DFT results

We ran HISS+SOC on a (100)-oriented surface of PdKCsH₄ in #119 (thickness t = 12.1 Å) and found that its E_vac − E_VBM is 5.61 eV.
When a (010)-oriented surface of Sn₂Te₅ in #12 (thickness t = 8.6 Å) is calculated with DFT (r2SCAN), the E_vac − E_VBM is 4.90 eV.
We ran DFT (LDA) on a (0001)-oriented surface of Bi₂S₃ in #167 (thickness t = 6.2 Å) and found that its E_vac − E_VBM is 5.08 eV.
We ran DFT (r2SCAN) on a (110) film of VCoAs (about 8 Å thick (on the ordered crystal's own axes), with Ir for the outermost Co) and found that its E_vac − E_VBM is 4.96 eV.
When the (010) surface of SbGaS2Te in Cc (9.3 Å film) is calculated with DFT (r2SCAN), the E_vac − E_VBM is 5.61 eV.
We ran rev-vdW-DF2 on the (010) surface of Cd2HgS2Se in Imm2 (8.4 Å film) and found that its E_vac − E_VBM is 5.68 eV.
We ran SOGGA on a (010)-oriented surface of CuSbS in #62 (thickness t = 5.9 Å) and found that its E_vac − E_VBM is 4.84 eV.
When the (10-10) surface of TlNO2 in P3121 (11.1 Å film) is calculated with DFT (r2SCAN), the E_vac − E_VBM is 5.51 eV.
We ran hybrid DFT (HSE06) on a (010)-oriented surface of Pb₃SSeTe in #11 (thickness t = 8.7 Å) and found that its E_vac − E_VBM is 5.10 eV.
We ran DFT (r2SCAN) on a (100) film of TiGeO₄ (slab thickness of about 9 Å, indexed in the ordered cell, Ti atoms nearest the surface replaced with Sn) and found that its E_vac − E_VBM is 6.77 eV.
When a sheet of As₂S₂Se is calculated with DFT-PBEsol, the E_vac − E_VBM is 5.60 eV.
When the (010) surface of Pb3Zn2S2Te3 in Cm (6.1 Å film) is calculated with HISS+SOC, the E_vac − E_VBM is 5.39 eV.